First-principles data

| Formula | Symmetry | Case | Functional | Remark | Result |
|---|---|---|---|---|---|
| aqueous cleavage of the Si-H bond of Si(SiH3)3-H (a cluster model of silicon) by HF with HCl | - | direct mechanism with no adduct intermediate, 3 additional explicit waters, preformed etchant complex at 1 mol/L | ωB97M-V/SMD//B3LYP-D4 | this method missed its lab check | overall free-energy barrier ΔG‡ (25 °C, largest climb from the reactants or any earlier minimum) 97.9 kJ/mol; log10 of the per-bond transition state theory rate in s⁻¹ at 25 °C with 1 M preformed etchant complex -4.4 |
| nitrided SiO2 on 4H-SiC(11-20) | - | N atom (bonded to 1 H at 1.01 Å and 2 Si at 1.73 to 1.75 Å; bonded to the added H; 0.7 Å into the 4H-SiC from the interface) at a Si vacancy with added 4 H (charge 0; 1.9 Å into the 4H-SiC from the interface) in a stack | r2SCAN ΔSCF on HSE06 geometries | atoms' shifts narrowly missed their lab check; one small model of the interface | binding energy of the nitrogen 1s core level from the top of the 4H-SiC valence band, calibrated using one experimental line 396.96 eV |
| AgPt5Si | P4/mmm | - | r2SCAN + Boltzmann transport | this method missed its lab check | electron-phonon resistivity at 295 K along [100] 12.5 μΩ-cm; c-axis phonon-limited resistivity at 295 K 14.9 μΩ-cm; direction-averaged phonon-limited resistivity at 295 K 13.2 μΩ-cm |
| amorphous mixed oxide of indium, gallium and zinc in the atomic proportions 1:2:1 | - | O atom (neighbours Ga at 1.90 Å (which has 4 O), Zn at 1.96 Å (4 O), Zn at 2.00 Å (4 O); 2.09 Å from the defect) at an O vacancy (charge +1; the missing O was bonded to 1 In and 2 Ga; nearest metals Ga at 1.7 Å, In at 1.8 Å, Ga at 2.8 Å, Zn at 3.3 Å and Ga at 3.4 Å) | r²SCAN | not checked against measurements; a learned potential made the glass; this form is never the stable one in HSE06 | ¹⁷O isotropic hfcc -61.9 MHz; oxygen-17 principal hyperfine parameter A of smallest magnitude -53.1 MHz; principal ¹⁷O HFCC (middle in magnitude) -53.3 MHz; largest-magnitude principal value of the ¹⁷O hyperfine tensor -79.4 MHz |
| Si-terminated CaF2-type CoSi2(111) with a single N atom adsorbed per surface supercell | - | cut leaving the top layer 0.77 Å over a (Co) layer, lateral cell area 147 Å² | PBEsol + Boltzmann transport | the same calculation in r2SCAN missed its lab check on pure metals | 1 - p (0 for a specular surface) 0.742; surface-scattering contribution to the resistivity–thickness product per surface, thick-film limit 13.79 μΩ cm nm; diffuse scattering cross-section per defect, σ_diff 59.9 Å²; defect-induced increase in the resistivity-thickness product, scaled to a defect density of 1 nm⁻² 11.13 μΩ cm nm |
| amorphous InGaO_x (In/Ga = 1/2) | - | O atom (neighbours Ga at 1.82 Å (which has 4 O), Ga at 1.88 Å (4 O), In at 2.15 Å (4 O); 2.83 Å from the defect) at an O vacancy (charge +1; the missing O was bonded to 1 In and 3 Ga; nearest metals Ga at 2.1 Å, In at 2.1 Å, Ga at 2.2 Å, Ga at 2.4 Å and Ga at 3.2 Å) | r²SCAN | not checked against measurements; a learned potential made the glass; it may ionize in a larger cell; this form is never the stable one in HSE06 | ¹⁷O isotropic hfcc -101 MHz; oxygen-17 principal hyperfine parameter A of smallest magnitude -91.0 MHz; principal ¹⁷O HFCC (middle in magnitude) -91.0 MHz; largest-magnitude principal value of the ¹⁷O hyperfine tensor -119 MHz |
| gaseous Si(O)HBr | - | name: bromohydridooxosilicon | ωB97M-V//ωB97X-D3(BJ) | - | weight of O-centered 2p orbitals in the vertical-ionization hole orbital 82 %; weight of Br-centered 4p orbitals in the vertical-ionization hole orbital 9 %; weight of H-centered 1s orbitals in the vertical-ionization hole orbital 5 %; rms radius of the orbital vacated by ionization without geometry relaxation 1.4 Å |
| breakdown of Al(CH3)3Cl already adsorbed on rhodium (211) into Al(CH3)2Cl* and CH3* | - | - | harmonic transition-state theory on RPBE//rev-vdW-DF2 | a pose with a barely broken bond is lower | log10 of the forward rate constant in s⁻¹ at 200 °C 13.0; log10 of the forward rate constant in s⁻¹ at 300 °C 13.1; log10 of the forward rate constant in s⁻¹ at 400 °C 13.1 |
| hydroxylated m-ZrO2(-111), bridging OH coverage 4.5 nm⁻² | - | reaction O-H* + MoO2Cl2 → O-MoO2Cl* + HCl at a full inhibitor layer of acetylacetone (enol) (bound by Hacac + OH* → C5H7O2* + H2O; 3.0 per nm²), cell footprint 1.33 nm², gas pressure set to 10 Pa | transition-state theory on optB88-vdW//r2SCAN+rVV10 | not checked against measurements; with estimated vibrations | lg(r_net / s⁻¹) per site, competing pathways excluded, T = 250 °C -5.0; lg(r_net / s⁻¹) per site, competing pathways excluded, T = 400 °C -4.2; lg(r_net / s⁻¹) per site, competing pathways excluded, T = 550 °C -3.7 |
| polar orthorhombic ZrO2 (space group 29) with cation-site Ba at 3.12% and compensating O vacancies on 1.56% of the O sublattice | - | one Zr31BaO63 quasi-random supercell as a single-domain (111) film, equibiaxial strain of +2%, Voigt axes set with 1 on the long axis and 3 on the polarization vector counted from the fluorite structure | r²SCAN | not checked against measurements | second-order elastic constant C11 244 GPa; second-order elastic constant C22 333 GPa; second-order elastic constant C33 340 GPa; second-order elastic constant C23 102 GPa; second-order elastic constant C13 60 GPa; second-order elastic constant C12 82 GPa |
| BPSG (Si28B6P4O75 model, Si:B:P = 14:3:2) | - | reaction Si-O + NH3 → Si-NH2 + H-O of one molecule with one Si-O bond, at one typical 1.64 Å bond of the attacked SiO4 unit, leaving O shared by 2 Si with a bond angle of 128°, transition-state values | r2SCAN+rVV10 | the glass is a bond-switching model | Si–O distance (attacked atom to leaving atom) 2.22 Å; distance between the attacked Si and the N of the molecule 1.82 Å; separation between the incoming molecule's N and the transferred H 1.44 Å; O···H distance (leaving atom to transferred atom) 1.07 Å |
| InGaZnO4 (R3m) with W on 6.25% of the In sites (7.7×10²⁰ cm⁻³) | - | crystal with Ga and Zn in separate layers, periodic array of neutral dopants, at the undoped r2SCAN lattice, site symmetry 3m, no spin-orbit coupling | r²SCAN | the same calculation in HSE06 missed its lab check; dopant states pin the Fermi level, so the carrier count is an estimate | absorption-edge blueshift of the pristine host in the rigid-band approximation (RBA) at equivalent electron doping 0.727 eV; rigid-band conductivity effective mass of the pure host at the same free-electron density 0.342 m0; bare plasma energy for the same number of electrons in the rigid bands of the undoped host 1.29 eV |
| gaseous OsO2(NH2O)(OH) | - | - | ωB97X-D3(BJ) | - | permanent electric dipole moment (μ) 3.96 D |
| amorphous mixed oxide of indium, gallium and zinc in the atomic proportions 1:3:6 | - | O atom (bonded to 1 In and 3 Zn; 3.68 Å from the defect) at an O vacancy holding one H (charge -1; as H on metal; the missing O was bonded to 1 In, 1 Ga and 2 Zn; nearest metals Ga at 1.9 Å, Zn at 2.0 Å, Zn at 2.3 Å, In at 2.9 Å and Zn at 3.5 Å) | HSE06 on r2SCAN geometries | such values missed their lab check; a learned potential made the glass; it may ionize in a larger cell; metals trap two of the electrons, and in HSE06 such forms are almost never as stable as charge +1 | oxygen-17 quadrupolar coupling C_Q -2.60 MHz |
| AlCl3 adsorbed on α-cristobalite SiO2(101) with 4.9 single silanols per nm² | - | coverage 0.61 per nm², intact | r2SCAN+rVV10 | - | total Bader charge summed over the adsorbate atoms, net of nuclear charge 0.03 e; VL shift upon adsorption 0.56 eV |
| formation of Al(CH3CH(CH2)CH3)Cl* and CH3CH(CH2)CH3* from Al(CH3CH(CH2)CH3)2Cl* on the Al3Ti(110) slab terminated by Al atoms | - | - | harmonic transition-state theory on rev-vdW-DF2 | this method missed its lab check on barriers; the saddle has no imaginary mode on a rigid slab | log10 of the forward rate constant in s⁻¹ at 200 °C 10.6; log10 of the forward rate constant in s⁻¹ at 300 °C 10.9; log10 of the forward rate constant in s⁻¹ at 400 °C 11.1; lg(k_rev/s⁻¹) at 300 °C, site-normalised, unit coverages 8.4; log10 of the reaction probability per gas-surface collision at 300 °C 0.0 |
| the aqueous cleavage of the Si-N bond of Si(NH2)(OH)2-N(SiH3)2 (a cluster model of silicon nitride) by HF2⁻ | - | 3 further explicit waters, etchant at 1 mol/L, an alternative to the lowest path found, associative path | ωB97M-V/C-PCM//B3LYP-D4 | this method missed its lab check; ωB97M-V's Si-N barriers are far below those from measured etch rates | overall free-energy barrier ΔG‡ (25 °C, largest climb from the reactants or any earlier minimum) 64.0 kJ/mol |
| amorphous In-Ga-Zn oxide (In:Ga:Zn = 2:3:1) | - | O atom (neighbours Zn at 1.93 Å (which has 4 O), In at 2.09 Å (5 O), In at 2.23 Å (6 O); H at 2.02 Å; 2.02 Å from the defect) with the most spin in its sphere at interstitial H (charge 0; as H on metal; nearest metals Zn at 1.8 Å, Ga at 2.2 Å, In at 2.5 Å, Ga at 3.2 Å and Ga at 3.4 Å) | HSE06 on r2SCAN geometries | a learned potential made the glass; the structure isn't a minimum in HSE06; this form is never the stable one in HSE06 | ¹⁷O isotropic hfcc -71.0 MHz; oxygen-17 principal hyperfine parameter A of smallest magnitude -13.0 MHz; principal ¹⁷O HFCC (middle in magnitude) -16.0 MHz; largest-magnitude principal value of the ¹⁷O hyperfine tensor -183 MHz |
| wurtzite GaN with Gd on 25% of the cation sites | - | stress-free, one quasi-random Ga36Gd12N48 cell | r²SCAN | not checked against measurements | longitudinal bulk acoustic wave velocity along the c axis, open circuit 6.30 km s⁻¹ |
| amorphous In-Ga-Zn oxide (In:Ga:Zn = 5:1:6) | - | O atom (bonded to 2 In, 1 Ga and 1 Zn; to 1 In, 1 Ga and 1 Zn without the defect; 2.73 Å from the defect) at an O vacancy holding one H (charge -1; as H on metal; the missing O was bonded to 1 In, 1 Ga and 2 Zn; nearest metals Zn at 2.0 Å, In at 2.1 Å, Zn at 2.3 Å, Ga at 2.4 Å and Zn at 2.9 Å) | r²SCAN | such values missed their lab check; a learned potential made the glass; it may ionize in a larger cell; metals trap two of the electrons, and in HSE06 such forms are almost never as stable as charge +1 | oxygen-17 quadrupolar coupling C_Q 3.85 MHz; η (EFG) 0.37 |
| gas-phase dissociative ionization e⁻ + SiMe2(OtBu) → SiMe2⁺ + OtBu + 2 e⁻ | - | - | ωB97M-V//ωB97X-D3(BJ) | not checked against measurements | thermodynamic energy threshold E_thr at 0 K 11.41 eV |
| cubic diamond (carbon) | - | F_C center, overall spin moment 2 μB when the defect charge is -1, 1 μB when it is -2 | DD-r2SCAN | from an extrapolated curve; such barriers missed their lab check, and real ones can be far lower | height of the crossing point above the initial-state minimum in the configuration coordinate diagram, electron capture at q = -1 0.03 eV |
| gas-phase abstraction Rh(cod)Cp + CH3 → Rh(cyclo[CH2CH2CHCHCH2CHCHCH])Cp + CH4 | - | cod: 1,5-cyclooctadiene | r2SCAN-D4//ωB97X-D3(BJ) | the same calculation in ωB97M-V missed its lab check on activation energies | Δ‡H at 298 K (doublet PES, referenced to separated reactants) 15.5 kJ/mol |
| hydrogen-passivated (2×1) reconstruction of the silicon (001) surface, outside the reaction site | - | reaction SbH3(g) → SbH2* + H* (dissociative adsorption; SbH2 goes to the Ge atom and H to the Si atom) at the two atoms of one dimer (bare Si and bare Ge), A = 2.36 nm² per surface cell | r2SCAN+rVV10 | - | d(Sb–Ge) at the TS (bond formed) 3.18 Å; d(H–Si) at the TS (bond formed) 1.60 Å; R(Sb-H) in the transition-state geometry, bond broken 2.00 Å; lower bound on the imaginary frequency of the transition state 51 1/cm |
| CH3O on Br-precovered Mo(110) (6.2 Br/nm²) | - | in-plane cell area 1.12 nm² | optB88-vdW//rev-vdW-DF2 | the same calculation in rev-vdW-DF2 missed its lab check on clean surfaces | formation energy (gas-phase references: CH4, H2O, H2) -0.50 eV; change in adsorption energy relative to the clean surface (positive = weaker binding) 0.14 eV |
| C substituting for one Al atom in the top layer of Al/Sc-terminated Al3Sc(111) | - | C shifts off the site during geometry optimization | rev-vdW-DF2 | this method missed its lab check on pure metals; run without spin, though it may be magnetic | formation energy of substitutional C at the Al site with respect to CH4(g) − 2 H2(g) and Al(s) 2.59 eV; ΔE_seg (this site minus the equivalent site at 4.9 Å depth) -0.62 eV |
| tetragonal (P42/nmc) ZrO2:Co with Co at a cation-site fraction of 3.12% and compensating V_O at an O-site fraction of 1.56% | - | zero pressure, one Zr31CoO63 SQS | r2SCAN+rVV10 | - | average Z*_Born(Co) 2.32 e; average Z*_Born(Zr) 5.42 e; average Z*_Born(O) -2.71 e |
| gas-phase reaction Hf(NMe2)3(NEt2) → HfH(NMe2)3 + EtN=CHMe | - | - | ωB97M(2)//PBE0-D3(BJ) | not checked against measurements; the saddle lies below the separated products | ΔH‡ (298 K), one step 156.5 kJ/mol |
| the gas-phase dissociation TiH3Cl → TiH2Cl + H | - | - | r2SCAN-D4//ωB97X-D3(BJ) | not checked against measurements | bond dissociation energy D_0 2.42 eV |
| reaction Ni(tmeda)(CH3)Cl* + H* → Ni(tmeda)Cl* + CH4* on Al/Ni-terminated NiAl(110) | - | tmeda: tetramethylethylenediamine | harmonic transition-state theory on r2SCAN+rVV10//rev-vdW-DF2 | the same calculation in rev-vdW-DF2 missed its lab check on barriers; a bond is so stretched that an adsorbate may be little more than its pieces; a lower minimum lies just before the saddle | log10 of the forward rate constant in site⁻¹ s⁻¹ at 200 °C and unit coverages 11.1; log10 of the forward rate constant in site⁻¹ s⁻¹ at 300 °C and unit coverages 11.3; log10 of the forward rate constant in site⁻¹ s⁻¹ at 400 °C and unit coverages 11.5 |
| Pt substituting for one Si atom at a depth of 0.5 Å in Si-terminated tetragonal MoSi2(112) | - | - | rev-vdW-DF2 | this method missed its lab check on pure metals | Pt_Si defect formation energy with chemical potentials from solid Pt and solid Si -0.24 eV; ΔE_seg (this site minus the equivalent site at 4.4 Å depth) -2.36 eV |
| bare W(110) | - | reaction HfCp(NMe2)3 → C11H22HfN3* + H* (by C-H scission; HfCp(NMe2)3 = (cyclopentadienyl)tris(dimethylamido)hafnium) at a full inhibitor layer of benzotriazole (bound by benzotriazole → C6H5N3*; 2.0 per nm²), 1.48 nm² cell, gas at 10 Pa | transition-state theory on rev-vdW-DF2//r2SCAN+rVV10 | not checked against measurements; a product has no bond to the surface, and might desorb; an unconfirmed saddle; assumes that the H is carried off; with estimated vibrations | lg(r_net / s⁻¹) per site, competing pathways excluded, T = 150 °C -6.6; lg(r_net / s⁻¹) per site, competing pathways excluded, T = 250 °C -6.7; lg(r_net / s⁻¹) per site, competing pathways excluded, T = 350 °C -6.7 |